Within r2SCAN, CoSn in P6/mmm is found to have a phonon free energy at 50 K of 29 meV/atom, a phonon free energy at 100 K of 26 meV/atom, a phonon free energy at 200 K of 6 meV/atom, a phonon free energy at 298 K of -24 meV/atom, a phonon free energy at 600 K of -160 meV/atom and a phonon free energy at 1000 K of -400 meV/atom.

VInZnF₆ in C2, #5 was studied in r2SCAN+U, where its phonon free energy at 50 K equals 43 meV/atom, its phonon free energy at 100 K equals 39 meV/atom, its phonon free energy at 200 K equals 21 meV/atom, its phonon free energy at 298 K equals -7 meV/atom, its phonon free energy at 600 K equals -131 meV/atom and its phonon free energy at 1000 K equals -353 meV/atom.

CdNdCsTe₃ in Cmcm, #63 was studied in r2SCAN+rVV10, where its phonon free energy at 50 K equals 14 meV/atom, its phonon free energy at 100 K equals 5 meV/atom, its phonon free energy at 200 K equals -29 meV/atom, its phonon free energy at 298 K equals -75 meV/atom, its phonon free energy at 600 K equals -260 meV/atom and its phonon free energy at 1000 K equals -566 meV/atom.

Within r2SCAN+rVV10, Tl2PtCl6 in Fm-3m is found to have a phonon free energy at 50 K of 26 meV/atom, a phonon free energy at 100 K of 18 meV/atom, a phonon free energy at 200 K of -9 meV/atom, a phonon free energy at 298 K of -47 meV/atom, a phonon free energy at 600 K of -207 meV/atom and a phonon free energy at 1000 K of -479 meV/atom.

TaV2O6 in Amm2 was studied in r2SCAN+U, where its phonon free energy at 50 K equals 71 meV/atom, its phonon free energy at 100 K equals 70 meV/atom, its phonon free energy at 200 K equals 63 meV/atom, its phonon free energy at 298 K equals 49 meV/atom, its phonon free energy at 600 K equals -29 meV/atom and its phonon free energy at 1000 K equals -187 meV/atom.

Within r2SCAN, Be₈Na₆O₁₁ in P1̄, #2 is found to have a phonon free energy at 50 K of 88 meV/atom, a phonon free energy at 100 K of 87 meV/atom, a phonon free energy at 200 K of 80 meV/atom, a phonon free energy at 298 K of 66 meV/atom, a phonon free energy at 600 K of -7 meV/atom and a phonon free energy at 1000 K of -156 meV/atom.

BeP2N4 in R-3 was studied in r2SCAN, where its phonon free energy at 50 K equals 122 meV/atom, its phonon free energy at 100 K equals 122 meV/atom, its phonon free energy at 200 K equals 120 meV/atom, its phonon free energy at 298 K equals 114 meV/atom, its phonon free energy at 600 K equals 71 meV/atom and its phonon free energy at 1000 K equals -33 meV/atom.

Within r2SCAN+U, NiMgP₂O₇ in P1̄, #2 is found to have a phonon free energy at 50 K of 94 meV/atom, a phonon free energy at 100 K of 93 meV/atom, a phonon free energy at 200 K of 87 meV/atom, a phonon free energy at 298 K of 75 meV/atom, a phonon free energy at 600 K of 6 meV/atom and a phonon free energy at 1000 K of -136 meV/atom.

GaAgGeSe₄ in I4̄, #82 was studied in r2SCAN+rVV10, where its phonon free energy at 50 K equals 27 meV/atom, its phonon free energy at 100 K equals 21 meV/atom, its phonon free energy at 200 K equals -2 meV/atom, its phonon free energy at 298 K equals -37 meV/atom, its phonon free energy at 600 K equals -186 meV/atom and its phonon free energy at 1000 K equals -443 meV/atom.

GeB₂F₈ in C2, #5 was studied in r2SCAN+rVV10, where its phonon free energy at 50 K equals 80 meV/atom, its phonon free energy at 100 K equals 77 meV/atom, its phonon free energy at 200 K equals 65 meV/atom, its phonon free energy at 298 K equals 46 meV/atom, its phonon free energy at 600 K equals -46 meV/atom and its phonon free energy at 1000 K equals -221 meV/atom.

Ba₆Te₅S in C2/m, #12 was studied in r2SCAN+rVV10, where its phonon free energy at 50 K equals 15 meV/atom, its phonon free energy at 100 K equals 6 meV/atom, its phonon free energy at 200 K equals -26 meV/atom, its phonon free energy at 298 K equals -71 meV/atom, its phonon free energy at 600 K equals -252 meV/atom and its phonon free energy at 1000 K equals -552 meV/atom.

Aurivillius-phase strontium bismuth tantalum oxide in Cmc2₁, #36 was studied in r2SCAN, where its phonon free energy at 50 K equals 58 meV/atom, its phonon free energy at 100 K equals 55 meV/atom, its phonon free energy at 200 K equals 42 meV/atom, its phonon free energy at 298 K equals 21 meV/atom, its phonon free energy at 600 K equals -80 meV/atom and its phonon free energy at 1000 K equals -272 meV/atom.

Within r2SCAN, CrRbSe₂ in R3m, #160 is found to have a phonon free energy at 50 K of 26 meV/atom, a phonon free energy at 100 K of 22 meV/atom, a phonon free energy at 200 K of 0.0 meV/atom, a phonon free energy at 298 K of -34 meV/atom, a phonon free energy at 600 K of -179 meV/atom and a phonon free energy at 1000 K of -431 meV/atom.

Within r2SCAN, InLiF₄ in Pbcn, #60 is found to have a phonon free energy at 50 K of 53 meV/atom, a phonon free energy at 100 K of 52 meV/atom, a phonon free energy at 200 K of 41 meV/atom, a phonon free energy at 298 K of 21 meV/atom, a phonon free energy at 600 K of -77 meV/atom and a phonon free energy at 1000 K of -265 meV/atom.

Within r2SCAN, Zn₂Cd₂NaP₃ in R3̄m, #166 is found to have a phonon free energy at 50 K of 31 meV/atom, a phonon free energy at 100 K of 26 meV/atom, a phonon free energy at 200 K of 5 meV/atom, a phonon free energy at 298 K of -27 meV/atom, a phonon free energy at 600 K of -167 meV/atom and a phonon free energy at 1000 K of -412 meV/atom.

Within r2SCAN, LiClO₄·H₂O in C2/c, #15 is found to have a phonon free energy at 50 K of 139 meV/atom, a phonon free energy at 100 K of 137 meV/atom, a phonon free energy at 200 K of 128 meV/atom, a phonon free energy at 298 K of 114 meV/atom, a phonon free energy at 600 K of 41 meV/atom and a phonon free energy at 1000 K of -102 meV/atom.

Within r2SCAN+rVV10, ZrLa₃Sb₅ in P6₃/mcm, #193 is found to have a phonon free energy at 50 K of 20 meV/atom, a phonon free energy at 100 K of 13 meV/atom, a phonon free energy at 200 K of -13 meV/atom, a phonon free energy at 298 K of -52 meV/atom, a phonon free energy at 600 K of -215 meV/atom and a phonon free energy at 1000 K of -491 meV/atom.

Cu₂CaO₃ in Pmmn, #59 was studied in r2SCAN, where its phonon free energy at 50 K equals 57 meV/atom, its phonon free energy at 100 K equals 55 meV/atom, its phonon free energy at 200 K equals 44 meV/atom, its phonon free energy at 298 K equals 26 meV/atom, its phonon free energy at 600 K equals -70 meV/atom and its phonon free energy at 1000 K equals -253 meV/atom.

Within r2SCAN, SnBa₂ in Pnma, #62 is found to have a phonon free energy at 50 K of 11 meV/atom, a phonon free energy at 100 K of 0.0 meV/atom, a phonon free energy at 200 K of -38 meV/atom, a phonon free energy at 298 K of -89 meV/atom, a phonon free energy at 600 K of -288 meV/atom and a phonon free energy at 1000 K of -611 meV/atom.

Within r2SCAN, InPt₅Si in P4/mmm, #123 is found to have a phonon free energy at 50 K of 26 meV/atom, a phonon free energy at 100 K of 21 meV/atom, a phonon free energy at 200 K of -3 meV/atom, a phonon free energy at 298 K of -38 meV/atom, a phonon free energy at 600 K of -188 meV/atom and a phonon free energy at 1000 K of -446 meV/atom.

Ga₂Cr₅Ti in P4̄m2, #115 was studied in r2SCAN, where its phonon free energy at 50 K equals 35 meV/atom, its phonon free energy at 100 K equals 33 meV/atom, its phonon free energy at 200 K equals 18 meV/atom, its phonon free energy at 298 K equals -7 meV/atom, its phonon free energy at 600 K equals -127 meV/atom and its phonon free energy at 1000 K equals -346 meV/atom.

MgHgSi2As4 in I-4 was studied in r2SCAN, where its phonon free energy at 50 K equals 38 meV/atom, its phonon free energy at 100 K equals 33 meV/atom, its phonon free energy at 200 K equals 15 meV/atom, its phonon free energy at 298 K equals -14 meV/atom, its phonon free energy at 600 K equals -143 meV/atom and its phonon free energy at 1000 K equals -373 meV/atom.

Within r2SCAN, ordered Mg₀.₅Hg₀.₅S in I4̄2d, #122 is found to have a phonon free energy at 50 K of 35 meV/atom, a phonon free energy at 100 K of 30 meV/atom, a phonon free energy at 200 K of 9 meV/atom, a phonon free energy at 298 K of -22 meV/atom, a phonon free energy at 600 K of -159 meV/atom and a phonon free energy at 1000 K of -399 meV/atom.

Within r2SCAN, Ta4CoP in P4/mcc is found to have a phonon free energy at 50 K of 33 meV/atom, a phonon free energy at 100 K of 30 meV/atom, a phonon free energy at 200 K of 12 meV/atom, a phonon free energy at 298 K of -16 meV/atom, a phonon free energy at 600 K of -145 meV/atom and a phonon free energy at 1000 K of -375 meV/atom.

Within r2SCAN, Ba6PtRu2O12Cl2 in P-3m1 is found to have a phonon free energy at 50 K of 49 meV/atom, a phonon free energy at 100 K of 46 meV/atom, a phonon free energy at 200 K of 29 meV/atom, a phonon free energy at 298 K of 4 meV/atom, a phonon free energy at 600 K of -112 meV/atom and a phonon free energy at 1000 K of -323 meV/atom.

Within r2SCAN+U, MnMgSbO₆ in P3̄1c, #163 is found to have a phonon free energy at 50 K of 71 meV/atom, a phonon free energy at 100 K of 70 meV/atom, a phonon free energy at 200 K of 62 meV/atom, a phonon free energy at 298 K of 48 meV/atom, a phonon free energy at 600 K of -30 meV/atom and a phonon free energy at 1000 K of -189 meV/atom.

marcasite-type ruthenium ditelluride was studied in r2SCAN, where its phonon free energy at 50 K equals 30 meV/atom, its phonon free energy at 100 K equals 27 meV/atom, its phonon free energy at 200 K equals 9 meV/atom, its phonon free energy at 298 K equals -20 meV/atom, its phonon free energy at 600 K equals -152 meV/atom and its phonon free energy at 1000 K equals -387 meV/atom.

NbO₅As in P4/n, #85 was studied in r2SCAN, where its phonon free energy at 50 K equals 78 meV/atom, its phonon free energy at 100 K equals 76 meV/atom, its phonon free energy at 200 K equals 68 meV/atom, its phonon free energy at 298 K equals 53 meV/atom, its phonon free energy at 600 K equals -27 meV/atom and its phonon free energy at 1000 K equals -187 meV/atom.

Within r2SCAN, ZnAlF₅·2H₂O in Imma, #74 is found to have a phonon free energy at 50 K of 139 meV/atom, a phonon free energy at 100 K of 138 meV/atom, a phonon free energy at 200 K of 130 meV/atom, a phonon free energy at 298 K of 116 meV/atom, a phonon free energy at 600 K of 41 meV/atom and a phonon free energy at 1000 K of -106 meV/atom.

Within r2SCAN, Ba3Ta6Si4O26 in P-62m is found to have a phonon free energy at 50 K of 75 meV/atom, a phonon free energy at 100 K of 74 meV/atom, a phonon free energy at 200 K of 64 meV/atom, a phonon free energy at 298 K of 47 meV/atom, a phonon free energy at 600 K of -39 meV/atom and a phonon free energy at 1000 K of -206 meV/atom.

BiLaO₃ in R3̄, #148 was studied in r2SCAN, where its phonon free energy at 50 K equals 45 meV/atom, its phonon free energy at 100 K equals 41 meV/atom, its phonon free energy at 200 K equals 25 meV/atom, its phonon free energy at 298 K equals -1 meV/atom, its phonon free energy at 600 K equals -119 meV/atom and its phonon free energy at 1000 K equals -334 meV/atom.

WLuO₄Cl in P1̄, #2 was studied in r2SCAN, where its phonon free energy at 50 K equals 62 meV/atom, its phonon free energy at 100 K equals 59 meV/atom, its phonon free energy at 200 K equals 45 meV/atom, its phonon free energy at 298 K equals 23 meV/atom, its phonon free energy at 600 K equals -82 meV/atom and its phonon free energy at 1000 K equals -276 meV/atom.